SnTi2O6 [P-31m] | PBEsol, with faces that a learned potential relaxed and DFT didn't | E_form of a 5 nm particle from MLFF-relaxed slabs not re-relaxed in DFT: -2.519 eV per atom